First-principles data

Crystal	Case	Method	Remark	Result
Cl at the Σ19 (331)[1-10] symmetric tilt grain boundary in fcc Cu	one solute atom per 1.11 nm²	DFT (r2SCAN)	only its sign was checked against measurements	free-surface minus interface segregation energy per solute atom (Rice-Wang, negative = embrittling), with the most stable site on either fracture surface -3.08 eV; solute-induced change in work of separation, with the solute at its most stable site on either fracture surface -0.44 J m⁻²
S at the coincidence interface of Ir(111) with bcc Ta(110)	one solute atom per 0.77 nm², matched at 6:5 surface cells, rotated by 19.5°, Ta strained by 0.8% and -1.3%	RPBE	the same calculation in r2SCAN missed its lab check; an idealized interface, with no sites tried inside the Ta; the conductor would break within itself first	Rice-Wang change in work of separation per solute atom, solute on the Ir fracture surface (negative if embrittling) -3.29 eV
P substituting for Ni at the Σ7 (321)[-111] symmetric tilt grain boundary in CsCl-type NiAl	one solute atom per 0.92 nm²	RPBE	not checked against measurements	free-surface minus interface segregation energy per solute atom (Rice-Wang, negative = embrittling), with the most stable site on either fracture surface -0.96 eV
Zn at the [1-100](11-21) STGB in hcp Ru (tilt axis [1-100], boundary plane (11-21))	one solute per 0.84 nm² of boundary area	DFT (PBEsol)	only its sign in r2SCAN was checked against measurements	free-surface minus interface segregation energy per solute atom (Rice-Wang, negative = embrittling), with the most stable site on either fracture surface -1.37 eV
Cl at the Σ11 (113)[1-10] symmetric tilt grain boundary in bcc Mo	one solute atom per 0.99 nm²	DFT (r2SCAN)	only its sign was checked against measurements	free-surface minus interface segregation energy per solute atom (Rice-Wang, negative = embrittling), with the most stable site on either fracture surface -4.10 eV; solute-induced change in work of separation, with the solute at its most stable site on either fracture surface -0.67 J m⁻²
silicon at the coincidence-lattice interface between the (110) face of Mo and the (001) face of TiN	1 solute per 0.84 nm², 12:10 surface unit cell match, twist angle 26.2°, TiN strain -1.9% and -4.1%	RPBE	the same calculation in r2SCAN missed its lab check; an idealized interface, with no sites tried inside the TiN; the fracture surfaces are metastable	Rice-Wang change in work of separation per solute atom, solute on the Mo fracture surface (negative if embrittling) -0.82 eV
substitutional Cl on Al sites at the Al3Sc(111)/TaN(0001) interface (WC-type TaN, N-terminated)	1 solute per 0.87 nm², 1:4 surface unit cell match, twist angle 0°, TaN strain -1.6% and -1.6%	DFT (r2SCAN)	this method missed its lab check; an idealized interface, with no sites tried inside the TaN; the fracture surfaces are metastable; the conductor would break within itself first	Rice-Wang ΔW_sep per solute, solute retained on the cleaved Al3Sc surface (< 0 embrittling) -2.31 eV; change in ideal work of separation per unit area on solute segregation, solute remaining on the Al3Sc surface -0.43 J m⁻²
Co_Al at the Σ3 (111)[1-10] STGB in CsCl-type RhAl	one solute per 0.61 nm² of boundary area	DFT (PBEsol)	not checked against measurements; the fracture surfaces are metastable	Rice-Wang change in work of separation per solute atom, solute left in its as-cleaved position (negative if embrittling) 0.62 eV